First-principles data

Formula, Space group, Case, Method, Remark, Result
rhombohedral Li3SbTe3, R3m, -, r2SCAN with spin-orbit coupling, -, "r²SCAN spin-splitting energy ΔE at the CBM 9 meV; fraction of the valence-band-edge spin texture along a single axis (r2SCAN) 50 %; r²SCAN spin-splitting energy ΔE at the VBM 7 meV; linear spin-splitting coefficient at the valence band maximum (r2SCAN) 0.25 eV Å; ΔE_valley (VBM, r2SCAN) 0.000 meV"
triclinic Ga4P4Se3S13, P1, -, HSE06+D3, -, magnetic moment 0.00 μ_B/atom
tetragonal HgPd5P, P4/mmm, -, PBEsol, -, cell volume per atom 15.3 Å3/atom
hexagonal Be3ScLi2Si3, P-6m2, -, r2SCAN, -, magnetic moment 0.00 μ_B/atom
orthorhombic PtCs2S2, Immm, -, "r2SCAN+rVV10 with independent particles and HSE06's gap, where absorption reaches 1 per μm", "by direct transitions alone, 0.40 eV above the indirect gap", optical absorption edge taken at α = 1 μm⁻¹ 2.75 eV
orthorhombic UTm2BaO7, Cmcm, temperature: 300, "Boltzmann equation in PET-OMat, on a structure that the potential relaxed and DFT didn't", -, MLIP-BTE average phonon linewidth normalized by frequency at 300 K 22.6 %
monoclinic SO4Cl2, C2, -, vdW-DF3-opt2, -, formation enthalpy -0.62 eV per atom
tetragonal TaHgAgSe4, I-4, -, HSE06, -, cell volume per atom 30.2 Å3/atom
cubic Pb3Th, Pm-3m, -, PBEsol, -, logarithmic average phonon frequency ω_log 7.0 meV; London penetration depth λL in the clean limit 39 nm; coherence length ξ of the defect-free superconductor 259 nm; Fermi-surface variation of the superconducting energy gap Δ 22 %; product λ⟨ω²⟩ of EPC constant and mean square phonon frequency 48 meV²
rhombohedral Y2GeI2, R-3m, -, r2SCAN+rVV10, -, density ρ 5.16 g cm⁻³; energy relative to competing phases -57 meV per atom; cohesive energy of the solid 4.58 eV per atom
monoclinic Be2LiF5, P21, -, r2SCAN+rVV10, -, cell volume per atom 10.6 Å3/atom
tetragonal SnSr4S5, I4/mmm, -, HSE06, -, cell volume per atom 26.9 Å3/atom